crystal & system & functional & remark & result \\
\hline
polar Pca2₁ Hf0.5Zr0.5O2 containing La on 6.25% of cation sites together with compensating O-site vacancies on 1.56% of O sites & biaxially strained (0%) (001) film, single Hf15Zr15La2O63 SQS, coherent polarization reversal by exchange of the polar and nonpolar spacer layers & LDA & not checked against measurements & ferroelectric switching energy barrier 43.6 meV per formula unit; energy difference between the reversed and initial states at fixed dopant positions 29.0 meV per formula unit; ferroelectric polarization Ps along c, half of the total reversal 2P_s 42.6 μC/cm² \\
polar orthorhombic (Pca21) ZrO2 with Y on 6.25% of the cation sites and compensating vacancies on 1.56% of the O sites & (001) film at -1% biaxial strain, one quasi-random Zr30Y2O63 cell, lowest unconstrained path found for polarization reversal in 32 formula units & r²SCAN & not checked against measurements & ferroelectric switching energy barrier 27.3 meV per formula unit \\